Simulation summary

With PBEsol + transition-state theory with r²SCAN vibrations, we obtain for Os_i in cubic OsSi (Pm-3m, no. 221) (remark: the same calculation in r2SCAN missed its lab check on diffusion in compounds; a lower path may exist) a log10 of the defect's own diffusion coefficient in cm²/s at 300 °C of -8.8. Calculations on Hf_i in tetragonal Al3Hf (I4/mmm, no. 139) (D022 structure) with r²SCAN + transition-state theory with r²SCAN vibrations (remark: this method missed its lab check on diffusion in compounds; its lowest form is Hf on Al's site plus Al interstitial; a lower path may exist) yield a log10 of the defect's own diffusion coefficient in cm²/s at 300 °C (along c) of -25.8. Calculations on the Si surface vacancy on ThSi2-structured LaSi2(101) with Si termination (top atoms shifted to the lowest form found in the cut's own cell) with r²SCAN + transition-state theory with r²SCAN vibrations (remark: this method missed its lab check on pure metals' adatoms; a lower path may exist; this form of the face wouldn't be stable in equilibrium) yield a log10 of the defect's own diffusion coefficient in cm²/s at 300 °C (across [010]) of -15.9. With PBEsol + transition-state theory with r²SCAN vibrations, we obtain for the Mo adatom on the Mo/Si-terminated (110) surface of C11b MoSi2 (ideal cut) (remark: the same calculation in r2SCAN missed its lab check on pure metals' adatoms; its lowest form is Mo on Si's site plus Si adatom; this ideal face wouldn't be stable in equilibrium) a log10 of the defect's own diffusion coefficient in cm²/s at 300 °C (along [-110]) of -17.9.